Relaxed structures from a DFT study of these cases:
- a Ga dangling bond (backed by three N) with added F near the interface of HfO2 on GaN(0001)
- a Ga dangling bond (backed by three N) near the interface of HfO2 on GaN(0001)

They can include metastable forms and reference structures, such as a clean host or a free molecule. Learned potentials proposed many of the starting structures, and made any amorphous part.

A periodic cell (FGa75H4Hf36N75O73, charge +1), relaxed in HSE06:
264
Lattice="11.4785 0 0 -0.4415 11.47 0 0.3635 -0.1144 23.3649" pbc="T T T"
N 10.286 7.946 0.026
N 6.729 0.426 0.088
N 0.648 1.59 0.067
N 5.793 3.388 0.097
N 2.635 3.977 0.143
N 4.914 6.404 0.133
N 1.918 7.114 0.127
N 1.025 10.274 0.099
N 8 5.63 0.173
N 7.034 8.646 0.202
N 4.2 9.368 0.215
N 3.677 0.999 0.322
N 9.359 10.973 0.314
N 11.043 4.767 0.454
Ga 10.723 2.814 0.618
Ga 1.423 5.354 0.728
Ga 9.777 6.228 0.674
Ga 0.591 8.456 0.68
Ga 8.847 9.121 0.704
Ga 2.824 10.612 0.749
Ga 8.482 0.859 0.787
Ga 7.552 3.798 0.782
Ga 4.414 4.586 0.752
Ga 5.868 10.087 0.847
Ga 5.402 1.637 0.867
Ga 2.281 2.222 0.904
Ga 6.654 6.875 0.944
Ga 3.603 7.647 0.914
Ga -0.295 11.403 0.961
Ga 11.063 4.775 2.519
N 10.667 2.884 2.599
N 9.728 6.173 2.641
N 4.468 4.58 2.744
N 1.419 5.343 2.711
N 0.528 8.397 2.696
N 8.905 9.153 2.711
N 2.75 10.679 2.748
N 8.473 0.767 2.751
N 5.387 1.547 2.8
N 2.274 2.262 2.834
N 7.609 3.823 2.755
N 6.684 6.859 2.847
N 3.596 7.632 2.838
N 5.845 9.978 2.799
N -0.348 11.426 2.86
Ga 6.722 0.277 3.425
Ga 3.619 0.986 3.411
Ga 0.498 1.767 3.444
Ga 8.944 2.536 3.395
Ga 5.823 3.339 3.397
Ga 2.7 4.072 3.396
Ga 8.058 5.602 3.419
Ga 4.908 6.344 3.435
Ga 1.804 7.106 3.394
Ga 10.239 7.89 3.356
Ga 7.155 8.672 3.403
Ga 4.074 9.429 3.405
Ga 0.999 10.144 3.409
Ga 9.331 10.924 3.394
F 10.806 4.524 4.483
N 10.227 7.876 5.35
N 6.713 0.239 5.369
N 3.609 0.995 5.363
N 0.494 1.776 5.402
N 8.938 2.527 5.383
N 5.834 3.309 5.354
N 2.715 4.066 5.366
N 8.045 5.596 5.385
N 4.925 6.353 5.383
N 1.825 7.11 5.368
N 7.149 8.646 5.365
N 4.06 9.41 5.363
N 0.966 10.154 5.371
N 9.342 10.931 5.357
N 11.091 4.817 5.885
Ga 8.468 0.731 6.012
Ga 5.385 1.511 5.971
Ga 2.28 2.269 5.99
Ga 7.603 3.803 6.005
Ga 4.501 4.567 5.991
Ga 6.687 6.872 6.011
Ga 3.601 7.637 6
Ga 0.503 8.379 6.021
Ga 8.903 9.162 6.019
Ga 5.823 9.918 5.999
Ga 2.734 10.674 5.995
Ga 11.112 11.427 5.993
Ga 1.491 5.361 6.089
Ga 9.709 6.199 6.146
Ga 10.642 2.903 6.218
N 5.394 1.486 7.91
N 2.278 2.26 7.936
N 4.492 4.562 7.935
N 5.811 9.898 7.947
N 2.723 10.664 7.94
N 11.544 -0.027 7.951
N 8.473 0.715 7.968
N 7.598 3.79 7.96
N 1.393 5.326 8.033
N 6.681 6.864 7.973
N 3.581 7.617 7.963
N 0.487 8.369 7.982
N 8.899 9.151 7.982
N 10.668 3.002 8.14
N 9.763 6.115 8.072
Ga 3.628 0.987 8.528
Ga 5.812 3.267 8.535
Ga 6.697 0.199 8.583
Ga 8.866 2.479 8.643
Ga 2.744 4.029 8.574
Ga 7.983 5.582 8.628
Ga 4.907 6.347 8.601
Ga 1.827 7.124 8.636
Ga 7.132 8.652 8.642
Ga 4.053 9.399 8.595
Ga 0.948 10.169 8.562
Ga 9.358 10.922 8.647
Ga 0.557 1.712 8.653
Ga 11.095 4.839 8.697
Ga 10.2 7.899 8.691
N 3.649 0.986 10.447
N 6.708 0.179 10.526
N 5.812 3.244 10.459
N 2.77 4.015 10.502
N 4.036 9.399 10.549
N 0.937 10.178 10.495
N 0.576 1.739 10.611
N 8.88 2.463 10.599
N 7.968 5.567 10.563
N 4.879 6.34 10.566
N 1.8 7.105 10.61
N 10.19 7.876 10.637
N 7.118 8.659 10.595
N 9.38 10.923 10.612
N 11.107 4.843 10.688
Ga 5.403 1.473 11.133
Ga 2.388 2.241 11.134
Ga 10.672 3.008 11.082
Ga 7.535 3.767 11.082
Ga 4.529 4.515 11.136
Ga 0.474 8.437 11.137
Ga 2.71 10.699 11.069
Ga 8.438 0.644 11.193
Ga 1.479 5.262 11.154
Ga 6.663 6.88 11.163
Ga 3.571 7.643 11.2
Ga 11.583 -0.052 11.267
Ga 9.695 6.11 11.312
Ga 5.773 9.924 11.277
Ga 8.874 9.15 11.36
O 2.493 11.002 12.849
O 5.388 1.254 12.93
O 10.591 2.777 12.931
O 7.494 3.648 12.941
H 8.839 9.256 12.913
O 2.524 2.327 13.014
O 4.807 4.218 12.96
O 2.087 5.257 12.954
O 6.398 6.865 13.001
O 0.637 8.614 13.003
O 0.333 0.038 13.138
O 8.305 0.59 13.117
O 9.224 6.232 13.073
O 3.396 7.851 13.082
O 5.65 9.903 13.137
Hf 0.696 1.901 13.949
Hf 8.816 2.453 13.906
Hf 1.539 7.026 13.893
Hf 3.946 0.794 14.113
Hf 6.446 5.079 14.109
Hf 5.137 8.015 14.192
Hf 1.236 10.173 14.336
Hf 3.364 4.339 14.364
O 4.708 6.021 14.636
Hf 6.901 11.042 14.644
O 11.427 5.974 14.659
O 8.937 4.093 15.042
Hf 9.415 6.193 15.003
O 6.827 8.978 14.983
O 1.465 3.407 15.107
O 3.101 10.436 15.138
O 1.887 0.81 15.173
O 10.47 1.82 15.354
O 4.01 2.484 15.405
O 2.407 5.907 15.425
O 5.59 0.369 15.527
O 1.445 8.274 15.475
O 7.763 1.716 15.556
O 7.419 6.291 15.597
O 5.976 4.082 15.802
O -0.126 10.172 15.812
O 8.571 10.71 15.881
O 4.283 8.348 16.123
O 9.698 7.937 16.226
Hf 0.682 4.905 16.279
Hf 10.726 0.186 16.68
Hf 6.022 2.199 16.702
Hf 7.84 8.824 16.67
O 9.953 5.272 16.812
Hf 4.217 10.355 16.821
Hf 2.549 2.104 16.903
Hf 9.321 3.12 16.895
Hf 2.965 7.088 17.023
O 6.265 10.174 17.114
O 2.441 4.2 17.22
Hf 0.017 8.576 17.164
O 4.57 5.821 17.347
Hf 6.602 5.461 17.434
O 0.744 6.547 17.462
O 0.873 1.263 17.619
O 7.501 3.456 17.589
O 11.308 3.623 17.587
O 3.542 0.425 17.679
O 6.856 7.512 17.921
O 2.076 8.86 17.875
O 9.797 1.434 18.025
O 4.29 2.697 18.158
O 10.668 10.209 18.186
O 6.139 0.921 18.352
O 8.23 9.562 18.654
Hf 3.692 4.604 18.806
Hf 10.332 5.634 18.773
O 8.373 5.819 18.774
O 4.459 9.874 18.836
O 2.97 6.605 19.125
O 10.526 7.636 19.069
Hf 6.429 10.565 19.144
Hf 11.515 2.35 19.211
O 5.764 4.756 19.233
O 1.883 3.279 19.485
Hf 4.352 1.003 19.624
O 9.975 3.746 19.578
Hf 7.895 7.587 19.731
Hf 2.886 8.951 19.712
Hf 9.684 10.506 19.928
O 11.451 0.612 20.299
O 8.389 0.177 20.413
O 6.485 8.935 20.45
O 2.46 10.749 20.375
O 5.771 0.005 20.746
O 5.493 2.433 20.751
O 1.412 7.97 20.835
O 9.097 8.743 20.94
O 3.815 4.692 20.966
O 9.983 5.936 21.023
O 2.851 1.564 21.131
Hf 6.03 4.363 21.134
O 4.057 7.983 21.086
O 7.843 3.4 21.195
O 6.841 6.44 21.15
Hf 10.902 7.833 21.224
O 11.204 9.885 21.194
O 1.197 5.264 21.312
O 11.481 2.917 21.355
Hf 2.688 6.473 21.406
Hf 7.105 1.322 21.493
Hf 1.985 3.397 21.541
Hf 1.475 -0.034 21.579
Hf 9.791 3.968 21.57
Hf 5.796 8.042 22.065
H 8.133 5.764 22.57
H 4.008 1.004 22.674
H 9.814 10.862 22.668
N 9.268 2.494 23.36

A periodic cell (FGa75H4Hf36N75O73, net moment 1 μB), relaxed in HSE06:
264
Lattice="11.4785 0 0 -0.4415 11.47 0 0.3635 -0.1144 23.3649" pbc="T T T"
N 0.658 1.583 0.047
N 10.29 7.954 0.011
N 6.732 0.424 0.09
N 5.784 3.389 0.09
N 4.912 6.402 0.132
N 1.03 10.267 0.096
N 2.611 3.989 0.161
N 7.997 5.626 0.155
N 1.901 7.079 0.167
N 7.035 8.643 0.202
N 4.197 9.357 0.218
N 3.682 0.993 0.322
N 9.359 10.974 0.31
N 11.009 4.749 0.413
Ga 10.73 2.815 0.628
Ga 9.785 6.223 0.662
Ga 0.587 8.452 0.689
Ga 8.85 9.12 0.707
Ga 8.485 0.862 0.801
Ga 7.55 3.799 0.783
Ga 4.402 4.585 0.757
Ga 1.356 5.322 0.789
Ga 2.825 10.607 0.755
Ga 5.404 1.635 0.869
Ga 2.283 2.216 0.903
Ga 3.598 7.634 0.928
Ga 5.867 10.084 0.852
Ga 6.663 6.866 0.952
Ga -0.293 11.401 0.954
N 10.696 2.832 2.568
N 9.709 6.241 2.58
N 7.604 3.825 2.745
N 4.456 4.582 2.745
Ga 10.984 4.757 2.7
N 0.534 8.398 2.698
N 8.897 9.171 2.708
N 8.473 0.775 2.757
N 5.392 1.546 2.8
N 2.289 2.253 2.829
N 1.355 5.317 2.781
N 3.588 7.622 2.846
N 5.842 9.977 2.801
N 2.754 10.675 2.75
N 6.681 6.857 2.851
N -0.343 11.407 2.852
Ga 10.234 7.909 3.346
Ga 6.729 0.277 3.43
Ga 3.629 0.982 3.414
Ga 0.515 1.744 3.433
Ga 8.962 2.557 3.418
Ga 5.827 3.342 3.394
Ga 2.694 4.062 3.412
Ga 8.085 5.6 3.438
Ga 4.911 6.341 3.445
Ga 1.793 7.1 3.412
Ga 7.155 8.668 3.406
Ga 4.074 9.423 3.411
Ga 1.003 10.139 3.414
Ga 9.329 10.934 3.397
F 9.945 4.46 4.264
N 10.228 7.863 5.338
N 6.708 0.231 5.373
N 3.612 0.993 5.365
N 0.5 1.774 5.385
N 8.91 2.476 5.407
N 5.836 3.305 5.351
N 2.743 4.061 5.373
N 8 5.621 5.413
N 4.92 6.359 5.391
N 1.839 7.125 5.377
N 7.145 8.651 5.369
N 4.062 9.413 5.367
N 0.965 10.155 5.375
N 9.343 10.917 5.359
Ga 8.468 0.712 6.025
Ga 5.389 1.511 5.971
Ga 2.28 2.272 5.985
Ga 7.609 3.803 5.997
Ga 4.515 4.567 5.995
N 11.185 4.839 5.988
Ga 6.681 6.881 6.026
Ga 3.604 7.643 6.007
Ga 0.498 8.374 6.018
Ga 8.909 9.142 6.014
Ga 5.824 9.919 6.002
Ga 2.732 10.675 5.996
Ga 11.106 11.437 5.988
Ga 10.651 2.992 6.111
Ga 1.512 5.365 6.078
Ga 9.753 6.129 6.085
N 11.547 -0.026 7.948
N 5.397 1.487 7.913
N 2.285 2.261 7.934
N 4.506 4.563 7.941
N 2.726 10.666 7.944
N 8.472 0.705 7.982
N 7.601 3.791 7.959
N 6.676 6.874 7.99
N 3.588 7.625 7.972
N 0.49 8.371 7.982
N 8.901 9.151 7.981
N 5.814 9.901 7.954
N 10.671 3.003 8.093
N 1.432 5.337 8.052
N 9.758 6.12 8.055
Ga 3.63 0.99 8.527
Ga 5.823 3.267 8.535
Ga 6.699 0.201 8.588
Ga 0.548 1.726 8.624
Ga 8.885 2.483 8.613
Ga 2.757 4.028 8.573
Ga 11.103 4.84 8.636
Ga 7.992 5.588 8.613
Ga 4.91 6.35 8.607
Ga 1.834 7.132 8.638
Ga 7.136 8.656 8.645
Ga 4.058 9.403 8.599
Ga 0.948 10.171 8.558
Ga 9.363 10.919 8.643
Ga 10.199 7.889 8.676
N 3.654 0.988 10.449
N 6.71 0.182 10.533
N 5.818 3.244 10.461
N 2.779 4.015 10.504
N 0.942 10.182 10.494
N 0.578 1.743 10.596
N 8.888 2.465 10.584
N 7.972 5.57 10.558
N 4.882 6.343 10.575
N 1.806 7.113 10.617
N 10.193 7.879 10.631
N 7.122 8.664 10.602
N 4.041 9.403 10.556
N 9.385 10.923 10.612
N 11.113 4.846 10.664
Ga 5.406 1.476 11.137
Ga 2.387 2.243 11.126
Ga 10.678 3.017 11.063
Ga 7.546 3.769 11.068
Ga 4.535 4.516 11.135
Ga 1.478 5.264 11.136
Ga 0.474 8.441 11.132
Ga 2.713 10.702 11.069
Ga 8.445 0.65 11.182
Ga 6.67 6.88 11.161
Ga 3.575 7.646 11.204
Ga 11.587 -0.044 11.257
Ga 9.705 6.107 11.297
Ga 5.778 9.927 11.28
Ga 8.882 9.15 11.358
O 5.389 1.256 12.936
O 10.596 2.778 12.92
O 7.501 3.651 12.933
O 2.089 5.259 12.947
H 8.849 9.256 12.914
O 2.501 11.002 12.853
O 2.526 2.33 13.011
O 4.811 4.215 12.961
O 6.406 6.866 13.003
O 0.64 8.618 13.002
O 0.34 0.044 13.132
O 8.309 0.592 13.113
O 9.239 6.233 13.066
O 3.403 7.855 13.089
O 5.654 9.906 13.143
Hf 0.7 1.905 13.944
Hf 8.822 2.456 13.897
Hf 1.542 7.028 13.887
Hf 3.946 0.797 14.12
Hf 6.449 5.076 14.107
Hf 5.145 8.014 14.195
Hf 1.239 10.175 14.335
Hf 3.36 4.341 14.356
O 4.712 6.019 14.634
Hf 6.904 11.049 14.643
O 11.431 5.978 14.659
O 8.942 4.095 15.036
Hf 9.418 6.197 14.997
O 6.833 8.982 14.986
O 1.467 3.41 15.108
O 3.1 10.441 15.149
O 1.888 0.814 15.171
O 10.473 1.825 15.349
O 4.009 2.488 15.408
O 2.41 5.908 15.419
O 5.592 0.37 15.532
O 7.765 1.72 15.549
O 1.449 8.277 15.472
O 7.422 6.29 15.595
O 5.985 4.08 15.801
O -0.124 10.175 15.809
O 8.572 10.716 15.882
O 4.288 8.351 16.123
O 9.7 7.941 16.222
Hf 0.684 4.909 16.279
Hf 10.733 0.192 16.678
Hf 6.024 2.201 16.705
Hf 7.845 8.829 16.675
O 9.957 5.277 16.81
Hf 4.219 10.356 16.832
Hf 2.554 2.114 16.913
Hf 9.326 3.125 16.889
Hf 2.969 7.086 17.022
O 6.266 10.173 17.121
O 2.441 4.209 17.229
Hf 0.021 8.576 17.165
O 4.576 5.816 17.342
Hf 6.605 5.461 17.436
O 0.757 6.552 17.453
O 0.873 1.269 17.611
O 7.507 3.457 17.59
O 11.307 3.63 17.591
O 3.545 0.432 17.688
O 6.86 7.513 17.922
O 2.078 8.862 17.878
O 9.798 1.441 18.02
O 4.302 2.707 18.156
O 10.667 10.213 18.18
O 6.143 0.917 18.351
O 8.231 9.564 18.657
Hf 3.695 4.615 18.818
Hf 10.336 5.633 18.781
O 8.378 5.824 18.772
O 4.462 9.864 18.842
O 2.981 6.614 19.113
O 10.552 7.64 19.058
Hf 11.515 2.355 19.216
O 5.768 4.766 19.239
Hf 6.43 10.563 19.153
O 1.895 3.256 19.482
Hf 4.36 1.008 19.633
O 9.989 3.756 19.596
Hf 7.893 7.587 19.739
Hf 2.893 8.925 19.72
Hf 9.692 10.507 19.927
O 11.462 0.609 20.29
O 8.399 0.178 20.416
O 2.477 10.734 20.386
O 6.484 8.933 20.458
O 5.782 0.012 20.75
O 5.512 2.435 20.745
O 1.431 7.961 20.869
O 9.104 8.744 20.931
O 3.824 4.689 20.978
O 9.986 5.95 21.013
O 2.867 1.563 21.133
Hf 6.042 4.364 21.145
O 4.063 7.951 21.088
O 7.857 3.411 21.202
O 6.847 6.439 21.154
Hf 10.911 7.834 21.226
O 11.214 9.883 21.182
O 11.489 2.908 21.348
O 1.209 5.256 21.259
Hf 7.124 1.331 21.502
Hf 1.982 3.39 21.549
Hf 2.692 6.46 21.466
Hf 1.487 -0.04 21.579
Hf 9.816 3.979 21.603
Hf 5.798 8.035 22.08
H 8.117 5.761 22.557
H 4.015 0.994 22.673
H 9.805 10.873 22.665
N 9.264 2.486 23.353

A periodic cell (FGa75H4Hf36N75O73, net moment 1 μB), relaxed in HSE06:
264
Lattice="11.4785 0 0 -0.4415 11.47 0 0.3635 -0.1144 23.3649" pbc="T T T"
N 1.023 10.305 0.039
N 6.724 0.423 0.086
N 8.96 2.609 0.087
N 5.776 3.382 0.078
N 2.574 3.982 0.116
N 11.015 4.695 0.071
N 4.898 6.394 0.127
N 1.867 7.01 0.08
N 10.263 7.879 0.077
N 0.58 1.61 0.183
N 7.974 5.622 0.186
N 6.993 8.64 0.193
N 4.167 9.348 0.221
N 9.342 10.947 0.301
N 3.679 0.996 0.376
Ga 0.639 8.465 0.549
Ga 8.803 9.106 0.633
Ga 4.376 4.578 0.723
Ga 9.812 6.049 0.661
Ga 8.489 0.856 0.787
Ga 10.741 2.922 0.825
Ga 7.544 3.787 0.772
Ga 1.271 5.276 0.79
Ga 5.839 10.081 0.847
Ga 2.813 10.617 0.761
Ga 5.401 1.636 0.877
Ga 2.254 2.212 0.908
Ga 6.64 6.86 0.935
Ga 3.554 7.605 0.897
Ga -0.319 11.4 0.967
N 0.616 8.469 2.501
N 9.719 6.034 2.584
N 7.57 3.812 2.747
N 4.445 4.583 2.723
N 8.9 9.14 2.689
N 8.481 0.761 2.753
N 5.389 1.546 2.808
N 2.273 2.271 2.841
N 10.685 3.022 2.792
N 1.35 5.34 2.754
N 6.67 6.862 2.839
N 3.578 7.625 2.824
Ga 10.296 7.859 2.838
N 5.845 9.976 2.8
N 2.748 10.684 2.755
N -0.364 11.426 2.868
Ga 6.722 0.277 3.43
Ga 3.617 0.991 3.409
Ga 8.911 2.544 3.405
Ga 5.796 3.342 3.396
Ga 2.689 4.081 3.402
Ga 11.065 4.851 3.412
Ga 8.028 5.592 3.397
Ga 4.89 6.344 3.431
Ga 1.767 7.137 3.411
Ga 7.15 8.662 3.408
Ga 4.065 9.42 3.402
Ga 0.994 10.146 3.392
Ga 9.329 10.913 3.407
Ga 0.506 1.763 3.464
F 11.14 7.083 4.309
N 6.707 0.247 5.375
N 3.604 0.99 5.362
N 0.504 1.744 5.406
N 8.904 2.536 5.373
N 5.811 3.317 5.353
N 2.709 4.071 5.366
N 11.087 4.787 5.404
N 8.045 5.605 5.364
N 4.943 6.356 5.38
N 1.877 7.128 5.406
N 7.123 8.663 5.368
N 4.051 9.412 5.364
N 0.946 10.13 5.362
N 9.32 10.943 5.366
Ga 8.461 0.762 6.017
Ga 5.374 1.518 5.971
Ga 2.279 2.273 5.981
Ga 10.669 3.024 6.046
Ga 7.581 3.816 5.991
Ga 4.48 4.579 5.993
Ga 1.38 5.343 6.014
Ga 6.707 6.873 6.013
Ga 3.622 7.629 6.021
N 10.15 7.94 6.004
Ga 5.796 9.933 6.004
Ga 2.718 10.671 5.991
Ga 11.101 11.419 6.001
Ga 9.783 6.048 6.113
Ga 0.555 8.377 6.109
Ga 8.798 9.247 6.111
N 5.389 1.494 7.912
N 2.284 2.268 7.929
N 7.588 3.801 7.949
N 4.495 4.572 7.939
N 2.719 10.676 7.943
N 11.542 -0.028 7.958
N 8.472 0.73 7.973
N 10.678 3.033 8.024
N 1.386 5.331 7.993
N 6.693 6.874 7.98
N 3.602 7.625 7.986
N 5.803 9.913 7.957
N 9.776 6.059 8.072
N 0.532 8.386 8.069
N 8.866 9.187 8.066
Ga 3.624 1 8.533
Ga 5.811 3.273 8.534
Ga 2.734 4.046 8.55
Ga 6.696 0.216 8.589
Ga 0.54 1.741 8.6
Ga 8.894 2.51 8.592
Ga 7.996 5.584 8.626
Ga 4.922 6.352 8.606
Ga 1.848 7.107 8.645
Ga 4.046 9.412 8.606
Ga 0.954 10.19 8.6
Ga 11.113 4.824 8.679
Ga 10.201 7.879 8.657
Ga 7.108 8.661 8.675
Ga 9.36 10.95 8.677
N 6.702 0.197 10.536
N 3.645 1.003 10.457
N 5.818 3.251 10.461
N 2.77 4.031 10.489
N 0.94 10.2 10.528
N 0.571 1.757 10.576
N 8.892 2.481 10.565
N 7.972 5.579 10.569
N 4.885 6.35 10.573
N 1.808 7.104 10.625
N 10.189 7.878 10.626
N 7.108 8.672 10.621
N 4.032 9.415 10.563
N 9.383 10.943 10.634
N 11.115 4.843 10.685
Ga 2.374 2.261 11.128
Ga 10.676 3.016 11.084
Ga 7.547 3.774 11.072
Ga 4.531 4.523 11.123
Ga 0.473 8.443 11.129
Ga 2.712 10.718 11.092
Ga 8.438 0.669 11.181
Ga 5.395 1.489 11.154
Ga 1.477 5.267 11.156
Ga 6.667 6.888 11.169
Ga 3.574 7.652 11.204
Ga 11.585 -0.022 11.275
Ga 9.706 6.115 11.309
Ga 5.769 9.941 11.287
Ga 8.882 9.157 11.356
O 10.598 2.769 12.931
O 7.514 3.661 12.939
H 8.853 9.252 12.912
O 2.506 11.027 12.871
O 5.358 1.28 12.954
O 2.504 2.383 13.022
O 4.806 4.223 12.95
O 2.069 5.257 12.965
O 6.409 6.885 13.007
O 0.643 8.619 13.007
O 0.34 0.073 13.144
O 8.298 0.601 13.103
O 9.262 6.227 13.085
O 3.399 7.858 13.089
O 5.642 9.923 13.147
Hf 8.819 2.452 13.912
Hf 1.545 7.037 13.901
Hf 0.704 1.925 13.99
Hf 6.442 5.089 14.093
Hf 3.924 0.825 14.165
Hf 5.14 8.026 14.196
Hf 3.354 4.337 14.347
Hf 1.239 10.194 14.338
O 4.708 6.024 14.628
Hf 6.884 11.065 14.632
O 11.449 5.98 14.696
Hf 9.438 6.169 15.016
O 6.818 8.989 14.984
O 8.989 4.083 15.059
O 1.889 0.803 15.156
O 1.494 3.405 15.202
O 3.094 10.447 15.165
O 10.466 1.82 15.363
O 2.423 5.903 15.44
O 5.576 0.388 15.54
O 7.761 1.696 15.527
O 3.981 2.526 15.454
O 1.462 8.271 15.487
O 7.443 6.282 15.573
O 6.03 4.081 15.782
O -0.144 10.148 15.797
O 8.55 10.709 15.865
O 4.29 8.372 16.12
O 9.692 7.925 16.231
Hf 0.703 4.938 16.334
Hf 10.719 0.163 16.667
Hf 6.018 2.214 16.702
Hf 7.843 8.844 16.661
Hf 4.204 10.389 16.848
Hf 9.373 3.121 16.905
O 9.99 5.246 16.867
Hf 2.524 2.197 17.035
Hf 2.987 7.12 17.013
O 6.244 10.167 17.128
Hf 0.002 8.574 17.168
O 4.651 5.846 17.32
O 2.426 4.33 17.376
Hf 6.681 5.446 17.417
O 0.849 1.176 17.543
O 0.729 6.582 17.516
O 7.543 3.439 17.583
O 11.393 3.573 17.592
O 3.553 0.504 17.693
O 6.903 7.49 17.894
O 2.047 8.88 17.874
O 9.808 1.417 18.03
O 4.43 2.816 18.094
O 10.623 10.182 18.18
O 6.1 0.902 18.347
O 8.189 9.559 18.668
Hf 3.831 4.709 18.799
O 8.413 5.795 18.827
O 4.423 9.815 18.831
Hf 10.382 5.614 18.86
O 3.085 6.713 19.084
O 10.439 7.641 19.12
Hf 11.537 2.24 19.174
O 5.871 4.824 19.242
Hf 6.369 10.556 19.16
O 2.159 2.658 19.322
Hf 4.304 1.146 19.61
O 10.07 3.703 19.613
Hf 7.887 7.583 19.712
Hf 2.847 8.94 19.715
Hf 9.639 10.465 19.937
O 11.377 0.553 20.299
O 2.341 10.748 20.31
O 8.346 0.146 20.423
O 6.427 8.907 20.436
O 5.697 0.044 20.73
O 5.537 2.487 20.692
O 1.395 5.079 20.689
O 1.35 7.883 20.832
O 3.921 4.685 20.956
O 9.032 8.731 20.992
Hf 6.158 4.379 21.148
O 10.093 5.872 21.064
O 3.989 7.944 21.131
O 6.87 6.451 21.172
O 11.168 9.857 21.219
O 11.675 2.821 21.257
O 7.93 3.37 21.258
Hf 10.839 7.826 21.259
O 2.96 1.481 21.356
Hf 2.656 6.42 21.37
Hf 7.077 1.313 21.485
Hf 2.13 3.332 21.456
Hf 1.444 -0.038 21.585
Hf 9.994 3.885 21.647
Hf 5.764 8.02 22.066
H 8.16 5.725 22.569
H 3.979 0.992 22.725
H 9.814 10.87 22.657
